Simulation summary

initially clean rutile SnO2(110) slab after H adsorption to 1.6 H per nm², surface unit cell of 1.29 nm²; HSE06//r2SCAN+rVV10 (remark: electrons probably enter the slab's conduction band, so it's sensitive to the cell and method; sensitive to the slab's thickness); vacuum potential energy step change from the unmodified surface, relative to the deep-slab potential -1.43 eV
AlN(0001) after 1.0 HCl per nm² adsorb on a surface having three Al–NH2 and one Al–NH3 per four top-layer Al atoms, surface unit cell of 1.00 nm²; r2SCAN+rVV10 (remark: a rebuilt layer, which a real surface needn't reach; the polar slab has an unscreened field); vacuum potential energy step change from the unmodified surface, relative to the deep-slab potential 0.72 eV
diamond(111), with one H on each top C atom, after adsorbing 4.6 H per nm², surface unit cell of 0.88 nm²; rev-vdW-DF2//r2SCAN+rVV10 (remark: a rebuilt layer, which a real surface needn't reach; r2SCAN+rVV10 missed its lab check on level shifts); vacuum potential energy step change from the unmodified surface, relative to the deep-slab potential 0.00 eV
germanium (111), monolayer hydrogen-terminated (one H per top Ge atom), after 2.4 H per nm² are replaced by bromine, surface unit cell of 1.25 nm²; RPBE//r2SCAN+rVV10 (remark: r2SCAN+rVV10 missed its lab check on level shifts); vacuum potential energy step change from the unmodified surface, relative to the deep-slab potential 0.72 eV